{"compound": "the aqueous equilibrium [CoCl3(H2O)3]⁻ + Cl⁻ ⇌ [CoCl4]²⁻ + 3 H2O", "method": "PBE0-D3(BJ)/SMD//B3LYP-D4 with no outer waters", "remark": "the same calculation in ωB97M-V/SMD missed its lab check; the method's mean absolute error on like measurements is 8.8 log units", "base-10 logarithm of the binding constant K at 25 °C": 11.6}
{"compound": "complex of one oxygen vacancy and 2 hydrogen atoms near the a-Al2O3/a-InGaZnO4 interface", "system": "in the amorphous InGaZnO4, 6.4 Å away from interface 1", "method": "DFT-r2SCAN", "remark": "one site in one model; the defect moves or rebonds away from this site; a lower structure may be missing; includes a wider rearrangement of the stack; not checked against measurements", "total binding energy with respect to 2 isolated H atoms (positive = stable), with the charge state held at +2 [eV]": 4.91}
{"compound": "Hg", "space_group": "P6/mmm", "system": "structure optimized with r2SCAN", "method": "DFT-HSE06", "remark": "the lattice has imaginary phonons at 295 K in one or more functionals", "Fermi velocity averaged over the Fermi surface [×10⁵ m/s]": 13.4}
{"compound": "initially bare MgO(100), after adsorbing 17.0 HF per nm²", "system": "removal of one surface atom as H2O(g), 1.41 nm² cell", "method": "rev-vdW-DF2//r²SCAN+rVV10", "remark": "not checked against measurements; a rebuilt layer, which a real surface needn't reach; an upper bound", "energy required for removal at the least strongly held site found, any ligands being taken from the surface [eV]": 0.80}
{"compound": "OH⁻-mediated Al–N bond scission in the AlN model cluster Al(OH)2(H2O)-NHAl(OH)2(H2O) in water", "system": "explicit solvation by 3 extra waters, 1 molar etchant, hydrolytic mechanism", "method": "r²SCAN-D4/SMD//B3LYP-D4", "remark": "this method missed its lab check; the metal has fewer neighbors than in many solids, so may react far more easily than its film; the metal may hold too few waters; ωB97M-V's barriers on metals are below measured ones; forms with a further bridge, which can be much lower, were left out", "Δ‡G at 25 °C (greatest increase from the reactants or any preceding local minimum) [kJ/mol]": 46.0, "common logarithm of the transition-state theory (TST) rate per bond per second in 1 molar etchant at 25 °C": 4.7}
{"compound": "amorphous Si2N2O surface model with NH2, OH and NH groups at respective areal densities of 1.7, 3.4 and 3.4 nm⁻²", "system": "reaction O-H* + MoOCl4 → O-MoOCl3* + HCl, 1.18 nm² surface unit cell", "method": "rev-vdW-DF2//r²SCAN+rVV10", "remark": "not checked against measurements; its edge-sharing tetrahedra may be unusually reactive; one patch of a glass that a learned potential made; the adsorbed by-product has given its proton to another atom; the slab has a lower form", "ΔEr for forming the adsorbed products from the non-interacting reactants [eV]": -1.04, "gaseous product desorption energy [eV]": 0.63}
{"compound": "Mn_W–H_ad defect pair in a free-standing trigonal-prismatic (2H) WSe2 monolayer", "method": "r²SCAN+rVV10", "remark": "the same atoms are lower as another defect; such values missed their lab check", "(+/0) level relative to the valence band maximum [eV]": 0.29, "(+/0) level's depth below the conduction band minimum [eV]": 1.41, "ε(+1/0) vs. vacuum [eV]": -5.05, "(0/-) level relative to the valence band maximum [eV]": 1.15, "(0/-) level's depth below the conduction band minimum [eV]": 0.55, "ε(0/-1) vs. vacuum [eV]": -4.19}
{"compound": "third transition state in the aqueous cleavage of the Si-Ge bond of Si(GeH3)(OH)2-GeH3 (a cluster model of SiGe) by F⁻", "system": "3 further explicit waters, etchant at 1 mol/L, associative path; at this point: H transfer", "method": "B3LYP-D4/C-PCM", "Si–Ge(leaving group) distance [Å]": 4.155, "imag. freq. (abs. value) [cm^-1]": 1330}
{"compound": "Be-doped antipolar orthorhombic Pbca HfO2 with 6.25% Be on the cation sites and 3.12% charge-compensating O vacancies on the O sites", "system": "σ = 0, single SQS configuration, Hf30Be2O62", "method": "HSE06 on r²SCAN+rVV10 geometries", "remark": "not checked against measurements", "theoretical energy gap (counting any defect levels) [eV]": 5.7}
{"compound": "cubic In2O3 (Ia-3) doped with 1.9×10²¹ cm⁻³ Sb (6.25% of the In sites)", "system": "charge-neutral periodic doping, site bonded to 6 oxygen atoms, cell fixed to the undoped r2SCAN lattice, no spin-orbit interaction", "method": "LAK on r²SCAN geometries", "remark": "not checked against measurements", "EV(doped) − EV(undoped) with the host cores aligned [eV]": -0.069, "spectral weight retained by the valence band edge [%]": 95, "VBM weight on Sb [%]": 0.3}
{"compound": "InGaZnO4 in a low-density amorphous state at 5.24 g/cm³", "system": "Zn atom (bonded to 4 O; 2.16 Å from the defect) at an O vacancy holding one H (charge +1; as H on metal; the missing O was bonded to 2 In and 2 Zn; nearest metals In at 2.0 Å, Zn at 2.2 Å, In at 2.2 Å, Zn at 2.3 Å and Ga at 3.4 Å)", "method": "DFT-r2SCAN", "remark": "such values missed their lab check; a learned potential made the glass", "C_Q (e²qQ/h) of ⁶⁷Zn [MHz]": 38.5, "asymmetry ηQ of the quadrupole coupling tensor": 0.62}
{"compound": "reaction Hf(N(CH3)2)(NH2)* + H* → Hf(NH2)* + HN(CH3)2* on Hf/N-terminated HfN(100)", "method": "harmonic transition-state theory on rev-vdW-DF2", "remark": "this method missed its lab check on barriers; the program warned about an electronic state; the saddle is only one stage's, and another may be higher; DFT didn't follow the whole path", "log10 of the forward rate constant in site⁻¹ s⁻¹ at 200 °C and unit coverages": -15.6, "log10 of the forward rate constant in site⁻¹ s⁻¹ at 300 °C and unit coverages": -10.5, "log10 of the forward rate constant in site⁻¹ s⁻¹ at 400 °C and unit coverages": -7.0, "log10 of the reverse rate coefficient in s⁻¹ per surface site at 300 °C, for unit coverages of the reacting species": 5.9}
{"compound": "amorphous multicomponent oxide with In, Ga and Zn cations in a mole ratio of 2:2:1", "system": "O atom (bonded to 2 Ga and 1 Zn; 3.33 Å from the defect) at interstitial H (charge +1; as a hydroxyl; nearest metals Ga at 2.3 Å, Zn at 2.5 Å, Zn at 2.9 Å, In at 3.0 Å and In at 3.1 Å)", "method": "DFT-r2SCAN", "remark": "such values missed their lab check; a learned potential made the glass", "C_Q(¹⁷O) [MHz]": 5.51, "asymmetry ηQ of the quadrupole coupling tensor": 0.73}
{"compound": "gaseous TaCl5(PMe3)⁻", "system": "doublet, anion of: pentachloro(trimethylphosphine)tantalum", "method": "ωB97X-D3(BJ)", "Hirshfeld charge on Ta [e]": 0.34, "minimum Hirshfeld charge on a single Cl atom [e]": -0.33, "max. Hirshfeld charge on one Cl atom [e]": -0.23, "Hirshfeld charge on the trimethylphosphine ligand [e]": 0.09, "Hirshfeld ρs(Ta)": 0.74, "lowest Hirshfeld spin population on a single Cl atom": 0.00}
{"compound": "gas-phase reaction FeCpEt(CO)2 → FeCp(CO)2 + Et", "method": "ωB97M(2)//PBE0-D3(BJ)", "remark": "far from the other functionals", "bond-breaking enthalpy at 298 K [kJ/mol]": 238.5}
{"compound": "the aqueous cleavage of the In-P bond of In(OH)2(H2O)-PH2 (a cluster model of InP) by acetic acid", "system": "3 further explicit waters, etchant at 1 mol/L, a path on which the metal first binds the new group", "method": "ωB97M-V/C-PCM//B3LYP-D4", "remark": "this method missed its lab check; includes the metal's uptake of water; the metal may hold too few waters", "G_rel of intermediate 3 (bond intact, new non-H2O ligand on metal, zero at separated reactants, 25 °C) [kJ/mol]": -18.0, "Gibbs free energy of the product complex relative to the separated reactants at 25 °C [kJ/mol]": -13.7}
{"compound": "the gas-phase ligand exchange Si(CH3)4 + AlCl3 → SiCl(CH3)3 + Al(CH3)Cl2", "method": "ωB97X-D3(BJ)", "ΔS‡(298 K, 1 bar) relative to separated reactants on the singlet surface [J/(mol K)]": -160.4, "change in zero-point energy on going from the free reactants to the singlet transition state [kJ/mol]": 4.2}
{"compound": "one Ga atom on free-standing pristine monolayer 1H-TaS2", "method": "RPBE on rev-vdW-DF2 geometries", "remark": "not checked against measurements", "permeation barrier across the sheet, referenced to the landing site [eV]": 4.74}
{"compound": "NH2 dissociation to NH + H on Ir(211) with 9.1 preadsorbed NH per nm²", "system": "1.09 nm² surface supercell", "method": "rev-vdW-DF2", "remark": "not checked against measurements; the layer rearranges into a higher form than its reference, and a lower one may exist", "reaction energy at infinite separation of the adsorbed species [eV]": 0.65}
{"compound": "t-HfO2 (101) slab in vacuum (P42/nmc, 5 cation layers)", "system": "hkl in the 3.6 × 3.6 × 5.2 Å cell setting, 1 HF/45 Å² adsorbed on each face", "method": "r²SCAN on r²SCAN+rVV10 geometries", "remark": "not checked against measurements; sensitive to the arrangement of H", "magnitude of the vacuum-level step across the film [eV]": 0.00}
{"compound": "isolated slab of 10 cation layers cleaved from bulk rutile TiO2 (P42/mnm) along the (001) plane", "system": "ε∥ = +2% (biaxial), no surface passivation", "method": "r²SCAN on r²SCAN+rVV10 geometries", "remark": "not checked against measurements; these methods wrongly put other TiO2 phases below rutile", "energy relative to the bulk rutile (P42/mnm) phase without strain [meV per cation]": 405.7, "energy of the equally strained crystal that it was cut from relative to the bulk rutile (P42/mnm) phase without strain [meV per cation]": 20.9}
{"compound": "amorphous multicomponent oxide with In, Ga and Zn cations in a mole ratio of 4:2:3", "system": "O atom (bonded to 1 In, 1 Ga and 1 Zn at 1.82 to 2.11 Å), undefected host, quenched structure no. 5", "method": "r²SCAN with semicore states", "remark": "such values missed their lab check; a learned potential made the glass", "C_Q(¹⁷O) [MHz]": 6.11}
{"compound": "adsorbed Ta(HCl)NCl on ε-TaN(10-11) (N termination)", "method": "rev-vdW-DF2", "remark": "this method missed its lab check; some starts fell apart, so it may be short-lived", "formation energy taking Ta(s), HCl(g), NH3(g) and H2(g) as the reference states [eV]": -3.35}
{"compound": "reaction Ru(EtCp)2* → Ru(cyclo[C(CHCH3)CHCHCHCH])(EtCp)* + H* on Ru(0001) precovered with 7.5 NH per nm²", "system": "1.59 nm² surface supercell", "method": "r²SCAN+rVV10//rev-vdW-DF2", "remark": "the same calculation in rev-vdW-DF2 missed its lab check on clean surfaces' barriers; it binds differently on the clean surface", "transition-state energy relative to that on the clean surface, both referenced to the gas phase [eV]": 1.11}